Hf1 S6 Sn1 Zr1 (P3m1); LDA; effective mass of electrons 0.50 m_0
Mn1 N1 P1 V1 (Cc), ε_biax = +0.8% in the (001) plane; PBEsol; longest V–neighbour distance in the first coordination sphere 2.090 angstrom; strain component in the direction normal to (001) -0.798 %
tetragonal ZrO2, (001)-plane biaxial strain: +3.6%, cell clamped out of plane; PET-OMAD-S (machine-learned potential); softest optical mode frequency at q = 0 (negative if unstable) -27.72 1/cm
Co5 Fe1 Mn1 Pt1 (Pmmm); PBEsol (remark: doubtful); net magnetic moment μ 1.5 Bohr magnetons per atom
Li2TaNbO6 (R-3); revPBE (remark: doubtful: it includes the strain energy of another functional's geometry); ΔH_f -2.5 eV atom⁻¹
C2 Ge1 Sn3 (P3m1); rev-vdW-DF2; cell volume per atom 20 Å3/atom
N2 O1 Si2 (Cmc2_1), under uniaxial strain of +3% in the [010] direction; HSE06@PBE; calculated direct band gap 6.325 eV
Br3 Cs2 I3 Pb2 (Pmmm); PBE; softest optical mode frequency at q = 0 (negative if unstable) -39.32 1/cm
Ge1 Sc2 Se2 Te2 (Imm2), P = 4 GPa; PBE; a 5.530 angstrom; unit-cell parameter b 5.687 angstrom; unit cell dimension c 11.08 angstrom; theoretical density 5.488 g/cm³; average nearest-neighbor distance 2.682 angstrom; shortest bond length from Ge to its first coordination sphere 2.593 angstrom
Co1 Ti1 (Pm-3m), ε_biax = -1.5% in the (001) plane; PBEsol (remark: not the ground state); theoretical density 7.057 g/cm³; average nearest-neighbor distance 2.537 angstrom; shortest bond length from Ti to its first coordination sphere 2.537 angstrom; longest Ti–neighbour distance in the first coordination sphere 2.537 angstrom; strain component in the direction normal to (001) 2.263 %
SnMgS2 (P-6m2); LDA; cell volume per atom 27 Å3/atom
β-MnO2 (P4_2/mnm), (001)-plane biaxial strain: -1.5%, cell clamped out of plane; LDA; net magnetic moment μ 0.0 Bohr magnetons per atom
Ca1 Hf2 Pb2 (P4/nmm); MACE-MPA-0 (machine-learned potential) (remark: without LO-TO splitting); highest Γ-point phonon frequency 138 1/cm
In4 S3 Se3 (P2/m); PBE+D3(BJ); ΔH_f -0.6 eV atom⁻¹
Cd2SeTe (R-3m); r2SCAN+rVV10; theoretical density 7.106 g/cm³; average nearest-neighbor distance 2.900 angstrom; a 4.132 angstrom; unit cell dimension c 20.46 angstrom; minimum pair distance r_min around Cd sites 2.867 angstrom
Co3Au (Pm-3m), +3% uniaxial strain along [111]; EAM (force field); cell volume per atom 13 Å3/atom
D019 Ti3Ga (P63/mmc), +1.5% biaxial strain in the (0001) plane; PBEsol; a 5.704 angstrom; unit cell dimension c 4.552 angstrom; theoretical density 5.522 g/cm³; average nearest-neighbor distance 2.790 angstrom; shortest bond length from Ga to its first coordination sphere 2.790 angstrom; longest Ga–neighbour distance in the first coordination sphere 2.852 angstrom [observed: unstrained Ti3Ga (α2, D0_19, P63/mmc): a = 5.75, c = 4.636 Å]
Ga1 N3 Sc1 Y1 (P3m1); PBEsol; elastic-constant Debye temperature T_D 544.4 K
Co3 Ni2 Si10 (C2/m), shear strain of +6.75% between the [100] and [010] directions; MACE-MPA-0 (machine-learned potential); strain energy 9.302 meV atom⁻¹; tangential stress 3.395 GPa
Pd3 Pt5 Si8 (Pm), P = 3 GPa; PBEsol; cell volume per atom 15 Å3/atom
LiInBr4 (Cmmm); LDA; calculated direct band gap 1.452 eV
C2 Hf1 Ta1 (R-3m), at the lattice parameters of TaNbC2; optB88-vdW; near-Fermi-level density of states (DOS, window half-width ≈ 0.2 eV) 0.275 states/eV per atom; average Fermi velocity 7.469 10⁵ m/s
Ge1 Ni2 Si1 (Pmm2), (001)-plane biaxial strain: +2%, cell clamped out of plane; PET-OMat-S (machine-learned potential); strain energy 9.115 meV atom⁻¹; mean in-plane stress (negative in compression) 5.538 GPa
Ga2 In1 O6 Sc1 (R3), ε_biax = +2% in the (0001) plane; PBE; strain component in the direction normal to (0001) -1.586 %
Sb4S3Te3 (C2/m), +1.2% uniaxial strain along [001]; LDA; strain energy 0.725 meV atom⁻¹; σ (uniaxial, tension positive) 0.682 GPa
Cu1 O1 Te1 V1 (P4/nmm), ε_biax = +0.5% in the (001) plane; PBEsol; net magnetic moment μ 0.5 Bohr magnetons per atom
CaH2O2 (P-3m1), +4.5% biaxial strain in the (0001) plane, other dimensions held; PBE+D3(BJ); ε(0) 9
Ag1 O2 P1 (P4mm); LDA; calculated band gap 0.0 eV
Zr3PtSi4 (Pm); PBEsol; theoretical density 7.133 g/cm³; average nearest-neighbor distance 2.539 angstrom; a 5.224 angstrom; unit-cell parameter b 3.838 angstrom; unit cell dimension c 6.823 angstrom; conventional unit cell angle β 98.57 °
Ag6AsPS6 (R3); r2SCAN; effective mass of electrons 0.47 m_0
Al2 Ca1 O6 Zr1 (R32), P = 3 GPa; WC; reciprocal of the direction-averaged inverse hole effective mass 0.966 m_0
MgCdCl4, sheet, +2% uniaxial strain in its plane, at right angles to a shortest lattice vector; PBEsol; transverse in-plane strain ε_trans -0.609 %